Relaxed structures from a DFT study of interstitial Zn at the Al core of the 30° Shockley partial in AlP (F-43m)

They can include metastable forms and reference structures, such as a clean host or a free molecule. Learned potentials proposed many of the starting structures, and made any amorphous part.

The defect in the perfect supercell (Al288P288Zn, charge +2), relaxed in r2SCAN:
577
Lattice="20.1282 -18.9771 0 20.1282 18.9771 0 0 0 15.4947" pbc="T T T"
P 20.13 -16.569 0.003
Al 22.382 -15.791 0.011
P 15.653 -13.431 0.002
P 22.367 -13.431 0.001
Al 17.889 -12.637 0.003
Al 24.608 -12.642 0.002
P 11.182 -10.278 0
P 17.892 -10.272 0
P 24.601 -10.275 0
Al 13.417 -9.484 0.001
Al 20.129 -9.48 0.001
Al 26.838 -9.486 0
P 13.419 -7.115 0
P 20.128 -7.113 0
P 26.836 -7.115 0
Al 8.952 -6.328 0
Al 15.656 -6.322 0
Al 22.364 -6.322 0
Al 29.07 -6.327 0.001
P 8.95 -3.955 0.001
P 15.656 -3.952 0
P 22.363 -3.952 0
P 29.069 -3.955 0
P 35.751 -3.969 0.003
Al 4.503 -3.172 0.003
Al 11.189 -3.163 0
Al 17.892 -3.162 0
Al 24.598 -3.162 0
Al 31.298 -3.164 0.004
P 4.477 -0.797 0.01
P 11.183 -0.791 0
P 17.891 -0.79 0
P 24.599 -0.79 0
P 31.3 -0.792 0.002
P 38.012 -0.786 0.012
Al 6.728 0.005 0.001
Al 13.422 -0.001 0
Al 20.128 -0.001 0
Al 26.832 0.001 0.001
Al 33.519 0.014 0.008
P 6.709 2.373 0.001
P 13.418 2.371 0
P 20.128 2.371 0
P 26.836 2.372 0
P 33.539 2.378 0.001
Al 8.952 3.164 0
Al 15.656 3.159 0
Al 22.363 3.159 0
Al 29.068 3.166 0.001
Al 35.762 3.186 0.008
P 8.944 5.535 0
P 15.654 5.533 0
P 22.364 5.533 0
P 29.073 5.536 0
Al 11.182 6.322 0
Al 17.89 6.316 0
Al 24.601 6.319 0
Al 31.305 6.33 0.001
P 11.178 8.695 0
P 17.889 8.694 0.001
P 24.603 8.694 0.001
Al 13.413 9.477 0.002
Al 20.127 9.468 0.001
Al 26.84 9.483 0
P 13.41 11.853 0.001
P 20.134 11.858 0.01
P 26.841 11.857 0.001
Al 15.641 12.625 0.012
Al 22.382 12.626 0.003
P 22.385 15.008 0.024
Al 20.177 -18.904 0.085
Al 17.84 15.743 0.085
P 19.01 -13.43 1.939
P 25.72 -13.438 1.937
Al 14.53 -12.641 1.94
Al 21.25 -12.639 1.941
P 14.537 -10.274 1.937
P 21.247 -10.273 1.937
P 27.954 -10.278 1.937
Al 10.064 -9.488 1.937
Al 16.773 -9.481 1.938
Al 23.485 -9.482 1.938
P 10.066 -7.117 1.937
P 16.774 -7.113 1.937
P 23.482 -7.113 1.937
P 30.188 -7.118 1.937
Al 12.303 -6.324 1.937
Al 19.01 -6.321 1.937
Al 25.718 -6.324 1.937
Al 32.42 -6.333 1.941
P 5.599 -3.958 1.942
P 12.302 -3.953 1.937
P 19.01 -3.952 1.937
P 25.717 -3.953 1.937
P 32.419 -3.958 1.939
Al 7.84 -3.165 1.938
Al 14.54 -3.162 1.937
Al 21.246 -3.161 1.937
Al 27.949 -3.162 1.938
P 7.83 -0.792 1.938
P 14.537 -0.791 1.936
P 21.246 -0.79 1.937
P 27.951 -0.791 1.937
P 34.654 -0.797 1.933
Al 10.071 0.001 1.937
Al 16.774 -0.001 1.937
Al 23.48 -0.001 1.937
Al 30.18 0.003 1.94
P 3.359 2.378 1.941
P 10.064 2.372 1.937
P 16.773 2.371 1.937
P 23.482 2.372 1.937
P 30.189 2.373 1.937
P 36.904 2.385 1.933
Al 5.602 3.171 1.94
Al 12.303 3.161 1.937
Al 19.009 3.158 1.937
Al 25.717 3.161 1.937
Al 32.417 3.172 1.941
P 12.299 5.533 1.937
P 19.009 5.533 1.937
P 25.719 5.534 1.937
P 32.427 5.539 1.937
Al 7.831 6.328 1.938
Al 14.536 6.318 1.938
Al 21.245 6.317 1.936
Al 27.954 6.325 1.937
P 14.533 8.693 1.938
P 21.247 8.695 1.938
P 27.957 8.697 1.937
Al 10.062 9.486 1.938
Al 16.768 9.472 1.94
Al 23.486 9.476 1.938
P 16.769 11.852 1.942
P 23.488 11.853 1.942
Al 25.728 12.644 1.938
Al 19.011 -15.79 1.955
Al 34.644 -3.172 1.955
P 1.137 -0.798 1.964
Al 3.377 0.014 1.951
Al 36.849 0.037 2.018
Al 19.004 12.624 1.951
P 19.023 15.008 1.964
Al 21.258 15.805 1.952
Al 20.133 -18.961 3.89
P 20.132 -16.597 3.877
Al 22.372 -15.8 3.879
P 15.656 -13.437 3.873
P 22.366 -13.435 3.875
Al 17.89 -12.638 3.877
Al 24.606 -12.644 3.875
P 11.182 -10.278 3.874
P 17.892 -10.273 3.874
P 24.601 -10.276 3.874
Al 13.418 -9.484 3.875
Al 20.129 -9.481 3.874
Al 26.838 -9.486 3.874
P 13.419 -7.115 3.874
P 20.128 -7.112 3.874
P 26.836 -7.115 3.874
Al 8.95 -6.328 3.874
Al 15.656 -6.322 3.874
Al 22.364 -6.322 3.874
Al 29.07 -6.327 3.874
P 8.95 -3.955 3.875
P 15.656 -3.952 3.874
P 22.363 -3.952 3.874
P 29.069 -3.954 3.874
P 35.779 -3.961 3.877
Al 4.484 -3.164 3.876
Al 11.188 -3.163 3.874
Al 17.892 -3.162 3.874
Al 24.598 -3.162 3.874
Al 31.299 -3.164 3.877
P 4.481 -0.792 3.878
P 11.184 -0.791 3.873
P 17.891 -0.79 3.874
P 24.599 -0.79 3.874
P 31.306 -0.792 3.873
P 38.029 -0.797 3.879
Al 6.722 0.004 3.876
Al 13.422 -0.001 3.873
Al 20.127 -0.001 3.873
Al 26.832 0.001 3.875
Al 33.532 0.006 3.881
P 6.712 2.374 3.874
P 13.418 2.371 3.873
P 20.127 2.371 3.873
P 26.836 2.372 3.874
P 33.545 2.374 3.873
Al 8.951 3.165 3.874
Al 15.656 3.158 3.874
Al 22.363 3.159 3.873
Al 29.069 3.165 3.875
Al 35.773 3.175 3.881
P 8.946 5.535 3.874
P 15.654 5.532 3.874
P 22.364 5.533 3.873
P 29.073 5.535 3.874
Al 11.183 6.323 3.874
Al 17.89 6.316 3.874
Al 24.6 6.32 3.874
Al 31.306 6.33 3.875
P 11.18 8.696 3.874
P 17.89 8.692 3.875
P 24.602 8.694 3.875
Al 13.414 9.481 3.875
Al 20.126 9.474 3.876
Al 26.839 9.484 3.874
P 13.414 11.856 3.875
P 20.132 11.852 3.878
P 26.84 11.858 3.875
Al 15.646 12.639 3.879
Al 22.369 12.64 3.876
P 22.372 15.018 3.879
Al 17.878 15.804 3.89
Al 19.008 -15.798 5.81
P 19.011 -13.434 5.81
P 25.721 -13.439 5.81
Al 14.533 -12.645 5.811
Al 21.249 -12.64 5.81
P 14.538 -10.277 5.81
P 21.247 -10.274 5.81
P 27.955 -10.278 5.81
Al 10.064 -9.488 5.81
Al 16.773 -9.481 5.811
Al 23.484 -9.483 5.81
P 10.066 -7.117 5.81
P 16.773 -7.113 5.81
P 23.482 -7.114 5.81
P 30.189 -7.118 5.81
Al 12.303 -6.324 5.81
Al 19.01 -6.321 5.81
Al 25.718 -6.324 5.811
Al 32.422 -6.331 5.811
P 5.596 -3.957 5.81
P 12.302 -3.953 5.81
P 19.01 -3.952 5.81
P 25.717 -3.953 5.811
P 32.423 -3.957 5.811
Al 7.836 -3.163 5.81
Al 14.54 -3.162 5.81
Al 21.245 -3.161 5.81
Al 27.949 -3.163 5.811
Al 34.651 -3.166 5.81
P 1.125 -0.793 5.81
P 7.832 -0.792 5.81
P 14.537 -0.791 5.81
P 21.245 -0.79 5.81
P 27.954 -0.791 5.811
P 34.663 -0.793 5.811
Al 3.365 0.008 5.81
Al 10.071 0.001 5.81
Al 16.774 -0.001 5.81
Al 23.48 0 5.81
Al 30.185 0.003 5.811
Al 36.888 0.009 5.81
P 3.359 2.375 5.81
P 10.065 2.372 5.81
P 16.773 2.371 5.81
P 23.481 2.372 5.81
P 30.191 2.373 5.811
P 36.903 2.375 5.811
Al 5.599 3.17 5.81
Al 12.303 3.161 5.81
Al 19.009 3.158 5.81
Al 25.716 3.161 5.81
Al 32.421 3.168 5.811
P 12.299 5.533 5.81
P 19.009 5.532 5.81
P 25.719 5.533 5.81
P 32.428 5.537 5.81
Al 7.831 6.328 5.81
Al 14.536 6.319 5.81
Al 21.245 6.317 5.81
Al 27.953 6.325 5.81
P 14.534 8.694 5.81
P 21.247 8.692 5.81
P 27.956 8.697 5.81
Al 10.062 9.486 5.81
Al 16.769 9.476 5.81
Al 23.484 9.479 5.81
P 16.772 11.854 5.81
P 23.486 11.856 5.81
Al 19.006 12.638 5.81
Al 25.725 12.646 5.81
P 19.014 15.017 5.81
Al 21.25 15.812 5.81
Al 20.133 -18.961 7.73
P 20.132 -16.597 7.744
Al 22.372 -15.801 7.742
P 15.656 -13.437 7.748
P 22.366 -13.436 7.746
Al 17.89 -12.638 7.744
Al 24.606 -12.644 7.746
P 11.182 -10.278 7.747
P 17.892 -10.273 7.747
P 24.601 -10.276 7.747
Al 13.418 -9.484 7.746
Al 20.129 -9.481 7.747
Al 26.838 -9.486 7.747
P 13.419 -7.115 7.747
P 20.128 -7.112 7.747
P 26.836 -7.115 7.747
Al 8.95 -6.327 7.747
Al 15.656 -6.322 7.747
Al 22.364 -6.322 7.747
Al 29.07 -6.327 7.747
P 8.95 -3.955 7.746
P 15.656 -3.952 7.747
P 22.363 -3.952 7.747
P 29.069 -3.955 7.747
P 35.778 -3.96 7.743
Al 4.484 -3.165 7.744
Al 11.188 -3.163 7.747
Al 17.892 -3.162 7.747
Al 24.598 -3.161 7.747
Al 31.299 -3.165 7.745
P 4.481 -0.792 7.742
P 11.183 -0.791 7.747
P 17.891 -0.79 7.747
P 24.599 -0.79 7.747
P 31.307 -0.792 7.748
P 38.029 -0.797 7.742
Al 6.722 0.004 7.745
Al 13.422 -0.001 7.747
Al 20.127 -0.001 7.747
Al 26.832 0.001 7.746
Al 33.533 0.006 7.74
P 6.712 2.374 7.746
P 13.418 2.371 7.747
P 20.127 2.371 7.747
P 26.836 2.372 7.747
P 33.545 2.374 7.748
Al 8.952 3.165 7.747
Al 15.656 3.158 7.747
Al 22.363 3.159 7.748
Al 29.068 3.165 7.746
Al 35.773 3.175 7.74
P 8.946 5.535 7.747
P 15.654 5.532 7.747
P 22.364 5.533 7.748
P 29.073 5.535 7.747
Al 11.183 6.323 7.747
Al 17.89 6.316 7.747
Al 24.6 6.32 7.747
Al 31.306 6.33 7.746
P 11.18 8.696 7.747
P 17.89 8.692 7.746
P 24.602 8.694 7.746
Al 13.414 9.481 7.746
Al 20.126 9.474 7.745
Al 26.839 9.484 7.747
P 13.414 11.856 7.747
P 20.131 11.852 7.742
P 26.84 11.858 7.746
Al 15.646 12.639 7.742
Al 22.369 12.64 7.744
P 22.372 15.018 7.741
Al 17.878 15.804 7.73
Al 36.849 0.037 9.603
Al 19.011 -15.79 9.667
P 19.01 -13.43 9.683
P 25.721 -13.438 9.683
Al 14.53 -12.641 9.681
Al 21.25 -12.639 9.68
P 14.537 -10.274 9.683
P 21.247 -10.273 9.684
P 27.954 -10.278 9.684
Al 10.064 -9.488 9.683
Al 16.773 -9.481 9.683
Al 23.485 -9.482 9.683
P 10.066 -7.117 9.683
P 16.774 -7.113 9.684
P 23.482 -7.113 9.684
P 30.188 -7.118 9.684
Al 12.303 -6.324 9.684
Al 19.01 -6.321 9.684
Al 25.718 -6.324 9.684
Al 32.421 -6.333 9.681
P 5.6 -3.958 9.679
P 12.302 -3.953 9.684
P 19.01 -3.952 9.684
P 25.717 -3.953 9.684
P 32.419 -3.958 9.683
Al 7.84 -3.164 9.683
Al 14.54 -3.162 9.684
Al 21.246 -3.161 9.684
Al 27.95 -3.162 9.683
Al 34.644 -3.172 9.666
P 1.137 -0.798 9.656
P 7.83 -0.792 9.683
P 14.537 -0.791 9.684
P 21.245 -0.79 9.684
P 27.951 -0.791 9.683
P 34.654 -0.797 9.688
Al 3.377 0.014 9.669
Al 10.071 0.001 9.684
Al 16.774 -0.001 9.684
Al 23.48 -0.001 9.684
Al 30.18 0.003 9.681
P 3.359 2.378 9.68
P 10.064 2.372 9.684
P 16.773 2.371 9.684
P 23.482 2.372 9.684
P 30.189 2.373 9.683
P 36.904 2.385 9.688
Al 5.602 3.171 9.681
Al 12.303 3.161 9.684
Al 19.009 3.158 9.684
Al 25.717 3.161 9.684
Al 32.417 3.171 9.68
P 12.299 5.533 9.684
P 19.009 5.533 9.684
P 25.719 5.533 9.684
P 32.427 5.539 9.683
Al 7.831 6.328 9.683
Al 14.536 6.318 9.683
Al 21.245 6.317 9.684
Al 27.954 6.325 9.684
P 14.533 8.693 9.683
P 21.247 8.695 9.683
P 27.957 8.697 9.683
Al 10.062 9.486 9.683
Al 16.768 9.473 9.681
Al 23.486 9.476 9.683
P 16.769 11.852 9.679
P 23.488 11.853 9.679
Al 19.004 12.624 9.67
Al 25.728 12.644 9.683
P 19.023 15.008 9.657
Al 21.258 15.805 9.668
Al 20.177 -18.905 11.535
Al 17.839 15.742 11.536
P 20.13 -16.569 11.618
Al 22.382 -15.791 11.609
P 15.653 -13.431 11.62
P 22.367 -13.431 11.62
Al 17.889 -12.637 11.618
Al 24.608 -12.642 11.619
P 11.182 -10.278 11.621
P 17.892 -10.272 11.621
P 24.601 -10.274 11.621
Al 13.418 -9.484 11.62
Al 20.129 -9.48 11.62
Al 26.838 -9.486 11.62
P 13.419 -7.115 11.621
P 20.128 -7.113 11.621
P 26.836 -7.115 11.621
Al 8.952 -6.328 11.621
Al 15.656 -6.322 11.621
Al 22.364 -6.322 11.621
Al 29.07 -6.327 11.62
P 8.95 -3.956 11.62
P 15.656 -3.952 11.621
P 22.363 -3.952 11.621
P 29.069 -3.955 11.621
P 35.75 -3.969 11.618
Al 4.503 -3.172 11.617
Al 11.189 -3.163 11.621
Al 17.892 -3.162 11.621
Al 24.598 -3.162 11.621
Al 31.299 -3.165 11.62
P 4.476 -0.797 11.611
P 11.184 -0.791 11.621
P 17.891 -0.79 11.621
P 24.599 -0.79 11.621
P 31.299 -0.793 11.62
P 38.012 -0.786 11.608
Al 6.727 0.005 11.619
Al 13.422 -0.001 11.621
Al 20.128 -0.001 11.621
Al 26.832 0.001 11.621
Al 33.518 0.013 11.613
P 6.709 2.373 11.62
P 13.418 2.371 11.621
P 20.128 2.371 11.621
P 26.836 2.372 11.621
P 33.539 2.378 11.62
Al 8.952 3.164 11.621
Al 15.656 3.159 11.621
Al 22.363 3.159 11.621
Al 29.068 3.165 11.62
Al 35.761 3.186 11.613
P 8.944 5.535 11.621
P 15.654 5.533 11.621
P 22.364 5.533 11.621
P 29.073 5.535 11.621
Al 11.182 6.322 11.621
Al 17.89 6.316 11.621
Al 24.601 6.319 11.621
Al 31.306 6.33 11.62
P 11.178 8.695 11.621
P 17.889 8.694 11.62
P 24.603 8.694 11.62
Al 13.413 9.477 11.619
Al 20.128 9.468 11.62
Al 26.841 9.483 11.621
P 13.41 11.853 11.621
P 20.134 11.858 11.611
P 26.841 11.857 11.62
Al 15.641 12.625 11.609
Al 22.382 12.625 11.618
P 22.386 15.008 11.595
Al 19.008 -15.786 13.558
P 19.01 -13.428 13.558
P 25.718 -13.439 13.558
Al 14.53 -12.641 13.558
Al 21.251 -12.638 13.558
P 14.537 -10.274 13.558
P 21.247 -10.273 13.558
P 27.953 -10.279 13.558
Al 10.065 -9.488 13.558
Al 16.773 -9.481 13.558
Al 23.485 -9.482 13.558
P 10.066 -7.117 13.558
P 16.774 -7.113 13.558
P 23.482 -7.113 13.558
P 30.188 -7.119 13.558
Al 12.303 -6.325 13.558
Al 19.01 -6.322 13.558
Al 25.718 -6.324 13.558
Al 32.42 -6.335 13.558
P 5.6 -3.96 13.558
P 12.302 -3.954 13.558
P 19.01 -3.952 13.558
P 25.717 -3.953 13.558
P 32.417 -3.959 13.559
Al 7.842 -3.165 13.557
Al 14.54 -3.162 13.558
Al 21.245 -3.161 13.558
Al 27.95 -3.163 13.558
Al 34.639 -3.171 13.558
P 1.131 -0.786 13.558
P 7.83 -0.792 13.557
P 14.537 -0.791 13.558
P 21.245 -0.79 13.558
P 27.951 -0.791 13.558
P 34.63 -0.798 13.558
Al 3.455 0.036 13.558
Al 10.072 0.001 13.557
Al 16.774 -0.001 13.558
Al 23.48 -0.001 13.558
Al 30.18 0.004 13.558
Al 36.799 0.073 13.558
P 3.35 2.385 13.558
P 10.064 2.372 13.558
P 16.773 2.371 13.558
P 23.482 2.372 13.558
P 30.188 2.373 13.558
P 36.896 2.408 13.558
Al 5.606 3.172 13.558
Al 12.303 3.161 13.558
Al 19.009 3.158 13.558
Al 25.716 3.161 13.558
Al 32.415 3.173 13.558
P 12.299 5.534 13.558
P 19.009 5.533 13.558
P 25.719 5.534 13.558
P 32.426 5.539 13.558
Al 7.831 6.327 13.558
Al 14.536 6.318 13.558
Al 21.246 6.316 13.558
Al 27.954 6.324 13.558
P 14.532 8.695 13.558
P 21.247 8.695 13.558
P 27.957 8.697 13.558
Al 10.061 9.485 13.558
Al 16.769 9.468 13.558
Al 23.487 9.474 13.558
P 16.76 11.858 13.558
P 23.49 11.853 13.558
Al 19.009 12.543 13.558
Al 25.732 12.641 13.557
P 19.009 15.008 13.558
Al 21.347 15.743 13.557
Zn 19.01 17.395 13.558
